Computed values

compound; symmetry; method; remark; result
TiSn₄Se₁₀; P-3m1, no. 164; optPBE-vdW; -; "elastic stiffness constant C33 22.85 GPa; elastic stiffness constant C44 6.56 GPa; νH 0.253"
Zr₆Ga₂P; P-62m, no. 189; DFT-HSE06; -; "elastic stiffness constant C33 203.9 GPa; elastic stiffness constant C44 91.58 GPa; highest Γ-point phonon frequency of the simulation cell 379.2 cm^-1; νH 0.246; polycrystalline longitudinal sound velocity 5.899 km/s; transverse acoustic velocity vT in polycrystalline form 3.424 km/s"
TiRhPtZn; I-4m2, no. 119; DFT-PBEsol; -; "elastic stiffness constant C33 289.3 GPa; elastic stiffness constant C44 110.6 GPa; νH 0.323"
Sc₆MnBi₂; P-62m, no. 189; DFT-PBEsol; -; "elastic stiffness constant C33 115.9 GPa; elastic stiffness constant C44 56.22 GPa; νH 0.239"
Ti2WP2; P4/mbm; DFT-r2SCAN; -; "elastic stiffness constant C33 290.7 GPa; elastic stiffness constant C44 123.3 GPa; νH 0.255; polycrystalline longitudinal sound velocity 6.437 km/s; transverse acoustic velocity vT in polycrystalline form 3.690 km/s; elastic-constant Debye temperature TD 505.4 K"
NbVMn₂; P4/mmm, no. 123; DFT-PBEsol; -; "elastic stiffness constant C33 459.4 GPa; elastic stiffness constant C44 71.95 GPa; νH 0.323; polycrystalline longitudinal sound velocity 6.755 km/s; transverse acoustic velocity vT in polycrystalline form 3.451 km/s; elastic-constant Debye temperature TD 493.8 K"
Ag₅Cu₃; R3m, no. 160; DFT-PBEsol; -; "elastic stiffness constant C33 205.2 GPa; elastic stiffness constant C44 35.03 GPa; νH 0.371; polycrystalline longitudinal sound velocity 4.205 km/s; transverse acoustic velocity vT in polycrystalline form 1.901 km/s; elastic-constant Debye temperature TD 259.8 K"
Nb2RhAl3; P63/mmc; DFT-PBEsol; -; "elastic stiffness constant C33 301.1 GPa; elastic stiffness constant C44 104.0 GPa; νH 0.259; polycrystalline longitudinal sound velocity 6.772 km/s; transverse acoustic velocity vT in polycrystalline form 3.865 km/s; elastic-constant Debye temperature TD 516.1 K"
LiRuO₃; R-3c, no. 167; DFT-PBEsol; -; "elastic stiffness constant C33 232.7 GPa; elastic stiffness constant C44 96.05 GPa; νH 0.291; polycrystalline longitudinal sound velocity 7.397 km/s; transverse acoustic velocity vT in polycrystalline form 4.018 km/s; elastic-constant Debye temperature TD 629.3 K"
Li₄IrO₅; I4/m, no. 87; DFT-PBEsol; -; "elastic stiffness constant C33 334.9 GPa; elastic stiffness constant C44 76.56 GPa; νH 0.210"
Sr₂NbO₄; I4/mmm, no. 139; DFT-PBEsol; -; "elastic stiffness constant C33 240.0 GPa; elastic stiffness constant C44 55.36 GPa; νH 0.301; polycrystalline longitudinal sound velocity 6.396 km/s; transverse acoustic velocity vT in polycrystalline form 3.411 km/s; elastic-constant Debye temperature TD 466.9 K"
ordered PtS₀.₈Se₁.₂; P3m1, no. 156; rVV10; -; "elastic stiffness constant C33 37.86 GPa; elastic stiffness constant C44 27.87 GPa; νH 0.245"
Ta₄AuC₂As; P-6m2, no. 187; DFT-PBEsol; -; "elastic stiffness constant C33 383.4 GPa; elastic stiffness constant C44 131.6 GPa; νH 0.289; polycrystalline longitudinal sound velocity 5.119 km/s; transverse acoustic velocity vT in polycrystalline form 2.789 km/s; elastic-constant Debye temperature TD 382.2 K"
ordered Hf₀.₅Zr₂.₅In₂; P4/mmm, no. 123; DFT-PBEsol; -; "elastic stiffness constant C33 139.9 GPa; elastic stiffness constant C44 80.72 GPa; νH 0.300; polycrystalline longitudinal sound velocity 4.441 km/s; transverse acoustic velocity vT in polycrystalline form 2.372 km/s; elastic-constant Debye temperature TD 283.6 K"
HfIrSb; P-42m; DFT-r2SCAN; -; "elastic stiffness constant C33 245.8 GPa; elastic stiffness constant C44 66.56 GPa; νH 0.306; polycrystalline longitudinal sound velocity 4.407 km/s; transverse acoustic velocity vT in polycrystalline form 2.331 km/s; elastic-constant Debye temperature TD 279.6 K"
Ti₄Ru₅Si; P4/mmm, no. 123; DFT-PBEsol; -; "elastic stiffness constant C33 463.7 GPa; elastic stiffness constant C44 95.00 GPa; νH 0.291; polycrystalline longitudinal sound velocity 6.786 km/s; transverse acoustic velocity vT in polycrystalline form 3.687 km/s; elastic-constant Debye temperature TD 511.1 K"
MoO₃; P4/nmm, no. 129; DFT-PBEsol; doubtful: two programs disagree under PBEsol; "elastic stiffness constant C33 111.8 GPa; νH 0.238; polycrystalline longitudinal sound velocity 7.231 km/s"
Cu₄GaTe₅; R3m, no. 160; DFT-PBEsol; -; "elastic stiffness constant C33 84.34 GPa; elastic stiffness constant C44 7.29 GPa; νH 0.426; polycrystalline longitudinal sound velocity 3.420 km/s; transverse acoustic velocity vT in polycrystalline form 1.225 km/s; elastic-constant Debye temperature TD 141.2 K"
RuNi₂Al₃; P4/mmm, no. 123; DFT-PBEsol; -; "elastic stiffness constant C33 323.8 GPa; elastic stiffness constant C44 116.8 GPa; νH 0.270; polycrystalline longitudinal sound velocity 6.877 km/s; transverse acoustic velocity vT in polycrystalline form 3.860 km/s; elastic-constant Debye temperature TD 554.4 K"
Zr₃O₂; R-3c, no. 167; DFT-PBEsol; -; "elastic stiffness constant C33 291.1 GPa; elastic stiffness constant C44 119.1 GPa; νH 0.262; polycrystalline longitudinal sound velocity 6.852 km/s; transverse acoustic velocity vT in polycrystalline form 3.891 km/s; elastic-constant Debye temperature TD 534.4 K"
ZrTiGe; P-62m; DFT-PBEsol; -; "elastic stiffness constant C33 195.8 GPa; elastic stiffness constant C44 103.2 GPa; νH 0.253; polycrystalline longitudinal sound velocity 6.192 km/s; transverse acoustic velocity vT in polycrystalline form 3.559 km/s; elastic-constant Debye temperature TD 452.1 K"
AgAl₇; R-3m, no. 166; DFT-PBEsol; -; "elastic stiffness constant C33 133.2 GPa; elastic stiffness constant C44 38.80 GPa; νH 0.333; polycrystalline longitudinal sound velocity 5.913 km/s; transverse acoustic velocity vT in polycrystalline form 2.958 km/s; elastic-constant Debye temperature TD 390.5 K"
CaMgSc₂Zn₄; R-3m, no. 166; DFT-PBEsol; -; "elastic stiffness constant C33 95.98 GPa; elastic stiffness constant C44 32.77 GPa; νH 0.270; polycrystalline longitudinal sound velocity 4.842 km/s; transverse acoustic velocity vT in polycrystalline form 2.719 km/s; elastic-constant Debye temperature TD 338.6 K"
CaBi₂O₆; P-31m, no. 162; DFT-PBEsol; -; "elastic stiffness constant C33 85.58 GPa; elastic stiffness constant C44 38.88 GPa; νH 0.297; polycrystalline longitudinal sound velocity 4.494 km/s; transverse acoustic velocity vT in polycrystalline form 2.413 km/s; elastic-constant Debye temperature TD 327.4 K"
La₂CoAuC; P4/mmm, no. 123; DFT-r2SCAN; -; "elastic stiffness constant C33 278.4 GPa; elastic stiffness constant C44 22.49 GPa; νH 0.323; polycrystalline longitudinal sound velocity 4.227 km/s; transverse acoustic velocity vT in polycrystalline form 2.162 km/s; elastic-constant Debye temperature TD 261.6 K"
BaSn₃; I4/mmm, no. 139; DFT-r2SCAN; -; "elastic stiffness constant C33 66.43 GPa; elastic stiffness constant C44 24.38 GPa; νH 0.242; polycrystalline longitudinal sound velocity 3.298 km/s; transverse acoustic velocity vT in polycrystalline form 1.925 km/s; elastic-constant Debye temperature TD 200.7 K"
Hf₂SiGeO₈; I-4m2, no. 119; DFT-r2SCAN; -; "elastic stiffness constant C33 485.4 GPa; elastic stiffness constant C44 105.0 GPa; νH 0.302; polycrystalline longitudinal sound velocity 7.180 km/s; transverse acoustic velocity vT in polycrystalline form 3.822 km/s; elastic-constant Debye temperature TD 569.8 K"
CaAuBi₂; I4/mmm, no. 139; DFT-PBEsol; -; "elastic stiffness constant C33 67.88 GPa; elastic stiffness constant C44 11.37 GPa; νH 0.389; polycrystalline longitudinal sound velocity 2.654 km/s; transverse acoustic velocity vT in polycrystalline form 1.133 km/s; elastic-constant Debye temperature TD 128.9 K"
Mg₄Pt₃; R-3m, no. 166; DFT-PBEsol; -; "elastic stiffness constant C33 148.3 GPa; elastic stiffness constant C44 36.58 GPa; νH 0.328; polycrystalline longitudinal sound velocity 4.034 km/s; transverse acoustic velocity vT in polycrystalline form 2.040 km/s; elastic-constant Debye temperature TD 263.5 K"
MgAg₂I₄; I-42m, no. 121; PBEsol+D3(BJ); -; "elastic stiffness constant C33 26.56 GPa; elastic stiffness constant C44 6.84 GPa; highest Γ-point phonon frequency of the simulation cell 274.0 cm^-1; νH 0.409; polycrystalline longitudinal sound velocity 2.440 km/s; transverse acoustic velocity vT in polycrystalline form 0.957 km/s"
BaCaCu₂Si₂; P-3m1, no. 164; AM05; -; "elastic stiffness constant C33 61.12 GPa; elastic stiffness constant C44 35.63 GPa; νH 0.294; polycrystalline longitudinal sound velocity 4.668 km/s; transverse acoustic velocity vT in polycrystalline form 2.523 km/s; elastic-constant Debye temperature TD 300.1 K"
TaNbW4Mo2; P-4m2; DFT-PBEsol; -; "elastic stiffness constant C33 480.7 GPa; elastic stiffness constant C44 110.2 GPa; νH 0.306"